Formula, Space group, Theory, Result, measured
nickel disilicide, "Fm3̄m, No. 225", DFT (PBEsol), C44 76.35 GPa; ν_H 0.351; longitudinal wave speed c_L in a polycrystal 6.871 km/s; isotropic aggregate V_S 3.290 km/s; Debye temperature from elastic constants 468.0 K, -
MgZn₄O₅, "I4̄m2, No. 119", SevenNet-0 (machine-learned potential), C44 64.17 GPa, -
Na₆GeTe, "P6̄m2, No. 187", PET-OMat-S (machine-learned potential), C44 5.93 GPa, -
Zn2HfGeO6, R3, SevenNet-l3i5 (machine-learned potential), C44 80.18 GPa; ν_H 0.311; longitudinal wave speed c_L in a polycrystal 6.405 km/s; isotropic aggregate V_S 3.357 km/s; Debye temperature from elastic constants 504.8 K, -
InAl₄AsSb₄, "R3m, No. 160", MACE-MPA-0 (machine-learned potential), C44 19.91 GPa, -
PtNiCo3, P3m1, SevenNet-0 (machine-learned potential), C44 42.56 GPa; ν_H 0.423; longitudinal wave speed c_L in a polycrystal 4.463 km/s; isotropic aggregate V_S 1.631 km/s; Debye temperature from elastic constants 234.6 K, -
wurtzite indium(III) phosphide, "P6₃mc, No. 186", GFN1-xTB (tight binding), C44 20.18 GPa; ν_H 0.337; H_V (empirical estimate) 3.742 GPa; longitudinal wave speed c_L in a polycrystal 4.715 km/s; isotropic aggregate V_S 2.339 km/s; Debye temperature from elastic constants 261.4 K, "InP (F-43m): longitudinal speed of sound 5.16 km/s, Debye temperature 425 K; InP (cubic, F-43m): Knoop hardness 535 kgf/mm² (298 K); InP (zincblende, F-43m): Poisson's ratio 0.369 (single crystal, 300 K, stress and transverse strain within {111} plane, from measured elastic constants, ultrasonic wave velocities), transverse speed of sound 3.103 km/s (300 K, one of two shear modes)"
Zn₂PCl, "P3m1, No. 156", SevenNet-l3i5+D3(BJ) (machine-learned potential), C44 4.04 GPa; ν_H 0.356, -